With optB88-vdW, we obtain for NbTiSr2O6 in P4/mmm a near-Fermi-level density of states (DOS, window half-width ≈ 0.2 eV) of 0.207 states/eV per atom. Calculations on TiSc2SiO7 in Cm (-0.5% uniaxial strain along [100]) with PBEsol (remark: doubtful) yield an electron effective mass m* of 3.48 m₀. Calculations on AlGaTe3 in C2/m with PBE (remark: doubtful) yield a near-Fermi-level density of states (DOS, window half-width ≈ 0.2 eV) of 0.120 states/eV per atom. Calculations on Tl3GeF7 in P4/mbm (-1.6% biaxial strain in the (001) plane) with r2SCAN yield an a of 7.822 Å, a c-axis lattice parameter of 6.044 Å, a density ρ of 7.354 g/cm^3, an average distance from each atom to its closest neighbor of 2.169 Å, a minimum first-shell distance around Ge of 1.803 Å and a maximum distance from Ge to its first-shell neighbors of 1.811 Å. With PBEsol, we obtain for Al2Zr5C3 in R-3m (-2.4% uniaxial strain along [0001], other dimensions held) a near-Fermi-level density of states (DOS, window half-width ≈ 0.2 eV) of 0.291 states/eV per atom, a strain energy per atom of 7.920 meV per atom and a uniaxial stress (+ tensile, − compressive) of -6.499 GPa. With PBEsol, we obtain for MgPd2Sr2 in C2/c a V/N of 24.9 Å³ per atom. Calculations on ReNbB in Fmmm (-1.5% uniaxial strain along [001]) with PBE yield an a of 4.873 Å, a b of 7.794 Å, a c-axis lattice parameter of 7.888 Å, a density ρ of 12.86 g/cm^3, an average distance from each atom to its closest neighbor of 2.386 Å and a minimum first-shell distance around Nb of 2.401 Å. With optB88-vdW, we obtain for Cd4GeSiO8 in I-4 a theoretical lowest direct bandgap of 1.438 eV.